Computed values

Formula, Symmetry, System, Theory, Remark, Result
Si dangling bond (backed by two O and one Si) with added O near the interface of SiO2 on Si(001) (model 2), -, "a-SiO2 side of interface 1, d = 0.9 Å", HSE06, one site in one model; the passivant also bonds to other atoms, "net magnetic moment (spin only) in charge state +1 0.00 Bohr magnetons; distance from the O atom to its nearest bonded neighbor, Si, in the +1 charge state 1.686 Å; q_IAO(O), charge state +1 -0.86 e"
amorphous phase of In-Ga-Zn-O with 1:2:1 cation stoichiometry, -, "O atom (bonded to 2 In, 1 Ga and 1 Zn at 1.86 to 2.35 Å), quenched structure 6, no defects", HSE06 on r2SCAN geometries, such values missed their lab check; a learned potential made the glass, ¹⁷O NMR quadrupolar coupling parameter C_Q -3.60 MHz
monoclinic Ga2O3, -, "substitutional S on the O site, O site, CN = 3 (Ga), d_avg = 1.91 Å, M = 0 μB (q = +2), 1 μB (q = +1)", HISS + one-dimensional multiphonon theory with HSE06 coupling, "a lower electronic state was found; one charge is never the lowest (negative U); one vibration describes it poorly; from an extrapolated curve; other routes probably dominate; such values missed their lab check badly, and real capture can be far faster", "direct nonradiative multiphonon electron capture cross section at T = 300 K, initial charge state +2 2.1e-14 cm²"
the aqueous reaction HF + SiH2(OH)(GeH3) → SiHF(OH)(GeH3) + H2, -, "undissociated molecules at 1 mol/L in pure water, no explicit solvent", LC-ωPBE-D3(BJ)/SMD//B3LYP-D4, checked against only a few measurements; the continuum hydrates HF too weakly, G(products) − G(reactants) at 25 °C -108.7 kJ mol⁻¹
the reaction CH3C(CH3)NCHCHN* → CH3C(CH2)NCHCHN* + H* on Al-terminated NiAl(100), -, -, optB88-vdW//rev-vdW-DF2, not checked against measurements, "surface reaction energy ΔE, each adsorbate in its own cell -0.56 eV"
baddeleyite (O2Zr), -, "substitutional Mg on the Zr site, net spin moment: 1 μB for charge +1, 0 μB for charge 0", DD-r2SCAN, the same atoms are lower as another defect; such values missed their lab check, "effective mode energy in charge state +1, one-dimensional +1/0 configuration coordinate 39 meV; Franck–Condon energy E_FC in final charge state 0, from the ground-state geometry of initial charge state +1 1.57 eV; Huang–Rhys factor S for relaxation in charge state 0 from the geometry of charge state +1 31; effective mode energy in charge state 0, one-dimensional +1/0 configuration coordinate 46 meV; FWHM at 0 K of the luminescence from electron capture by a centre of charge +1 0.65 eV"
clean AlN(10-10), -, "neutral Sn atom on Al's site, 1.23 nm² cell", HSE06-D3(BJ)//r2SCAN+rVV10, "r2SCAN+rVV10 missed its lab check; the reference's carrier lies at the surface, so it depends on that one's depth", "segregation energy from the 6th layer to the outermost layer, negative when segregation is favoured -2.76 eV; E(layer 2) − E(layer 6) -1.05 eV; segregation energy, 6th atomic layer → 3rd atomic layer (negative = favourable) -0.40 eV; ΔE(6→4), negative when favorable -0.43 eV"
Si–Si cleavage step in silicon wet etching by aqueous OH⁻ with N(CH3)4⁺ (cluster model SiH(SiH3)F-SiH3), -, "3 additional explicit water molecules, 1 M preassociated etchant, associative pathway", r2SCAN-D4/SMD//B3LYP-D4, "this method missed its lab check; no saddle was found, so a constrained structure stands in for it; in ωB97M-V/SMD it lies below a neighboring minimum, so is no barrier from that side", ΔG at 25 °C from the separated reactants to the first transition state (Si–O bond formation with hydrogen transfer) 27.9 kJ mol⁻¹
Ir, Fm-3m, "cleavage through a sheet of Y on Ir sites in the (111) plane, 3.91 Y per nm² or 1 per 4 primitive cells of the plane, neutral cell, cut between atomic planes 2.22 Å apart", RPBE on rescaled r2SCAN geometries, not checked against measurements, relaxed work of separation W_sep (both surfaces combined) 3.16 J/m2
HfZrO4, Pc, "Al on Zr's site next to interstitial H, polar orthorhombic phase, Hf and Zr in alternate (001) planes, charge -1, spin 1/2, about C1 symmetry, nucleus: O with 1 H at 0.98 Å, 1 Al at 1.94 Å, 1 Zr at 2.39 Å and 1 Hf at 2.40 Å, 2.39 Å from the atom with the most spin", HSE06, this charge is never the stable one, ¹⁷O hyperfine coupling (A_xx + A_yy + A_zz)/3 -22.8 MHz; uniaxial hyperfine constant b of the oxygen-17 nucleus (A∥ = a + 2b) -0.71 MHz; ¹⁷O quadrupolar coupling constant C_Q -5.01 MHz; quadrupolar asymmetry parameter η_Q 0.79; site spin magnetisation (Voronoi-cell integration) 0.043 electrons; s-orbital spin population in the atom's PAW sphere 0.002 electrons
near-interfacial H_i defect in an a-ZrO2/a-Al2O3 stack, -, "z = 1.4 Å into a-Al2O3 (z = 0 at interface 2), nearest bonded atoms 1 O at q = +1 and 1 Zr at q = -1", HSE06, "one site in one model; a metastable level; includes a wider rearrangement of the stack; the H stays a proton, with its electrons on the stack's own atoms; its depth differs with its charge; this method missed its lab check", "defect level (+1/0) above E_V of a-ZrO2 4.84 eV; trap depth below the conduction band of amorphous ZrO2, +1/0 transition 0.22 eV; defect level (+1/0) above E_V of a-Al2O3 4.49 eV; trap depth below the conduction band of amorphous Al2O3, +1/0 transition 0.95 eV"
Ga-Zn-O in the amorphous phase (Ga:Zn at. ratio 2:1), -, "O atom (of a hydroxyl; neighbours Ga at 1.93 Å (which has 5 O), Zn at 2.18 Å (5 O), Zn at 2.24 Å (5 O); H at 0.971 Å; 0.97 Å from the defect) at interstitial H (charge +1; as a hydroxyl; nearest metals Ga at 2.3 Å, Zn at 2.6 Å, Zn at 2.6 Å, Ga at 3.0 Å and Zn at 3.3 Å), smeared by 1 eV, energy axis anchored to the peak position measured for ZnO", r2SCAN with half a core hole, such values missed their lab check; a learned potential made the glass, photon energy at which the O K-edge absorption cross section first reaches 0.25 Mb 534.18 eV; intensity-weighted mean energy of the O K-edge absorption (528–548 eV) 540.13 eV; position of the 1st of 3 absorption peaks at the O K edge 536.6 eV; photon energy of O K-edge absorption peak 2 of 3 539.7 eV; O K-edge XAS peak energy E_peak (3rd of 3) 543.4 eV
monoclinic HfO2, No. 14, "substitutional Ba on the Hf site next to substitutional W on the Hf site, charge +1, spin 1/2, about C1 symmetry, nucleus: Hf with 7 O at 1.97 to 2.62 Å, 2.25 Å from the atom with the most spin", HSE06, "a lower, rearranged state exists", site spin magnetisation (Voronoi-cell integration) -0.014 electrons; s-orbital spin population in the atom's PAW sphere -0.001 electrons; l = 1 component of the spin population in the atom's PAW sphere -0.001 electrons; integrated d spin density inside the atomic PAW sphere -0.013 electrons
α-cristobalite SiO2(101) with 4.9 single silanols per nm², -, "reaction Ta-O-H* + AlMe3 → Ta-O-AlMe2* + CH4 (next cycle's ligand exchange; following O-H* + TaCl5 → O-TaCl4* + HCl and then O-TaCl4* + H2O → O-TaCl3(OH)* + HCl and then O-TaCl3(OH)* + H2O → O-TaCl2(OH)2* + HCl and then O-TaCl2(OH)2* + H2O → O-TaCl(OH)3* + HCl and then O-TaCl(OH)3* + H2O → O-Ta(OH)4* + HCl; the grafted Ta is bonded to one O and one OH of the surface), 1.63 nm² cell", r2SCAN+rVV10, -, TS bond length of the new H-C bond 1.56 Å; TS bond length of the new Al-O bond 1.88 Å; saddle-point distance R(O···H) of the bond broken in the reaction 1.13 Å; saddle-point distance R(Al···C) of the bond broken in the reaction 2.10 Å; transition-state ν_imag (lower bound) 943 cm^-1
In-Ga-O in the amorphous phase (In:Ga at. ratio 1:2), -, "In atom (bonded to 5 O; 3.53 Å from the defect) at interstitial H (charge -1; as H on metal; nearest metals In at 1.9 Å, In at 2.0 Å, Ga at 3.2 Å, Ga at 3.2 Å and In at 3.5 Å)", r2SCAN, "such values missed their lab check, which had only other elements; a learned potential made the glass; usually not the lowest form at this charge; includes a lasting rearrangement of the glass; the sign means little, as η is near 1", indium-115 quadrupolar coupling C_Q -285 MHz; η_Q 0.96
amorphous In-Zn oxide (In:Zn = 1:3), -, "Zn atom (bonded to 4 O; 3.88 Å from the defect) at an O vacancy with one H 3.0 Å away (charge -1; as H on metal; the missing O was bonded to 1 In and 3 Zn; the metals nearest to the vacant site are Zn at 1.4 Å, Zn at 1.5 Å, In at 2.1 Å, Zn at 2.5 Å and Zn at 3.2 Å)", HSE06 on r2SCAN geometries, "such values missed their lab check; a learned potential made the glass; it may ionize in a larger cell; metals trap two of the electrons, and in HSE06 such forms are almost never as stable as charge +1", ⁶⁷Zn C_Q 21.4 MHz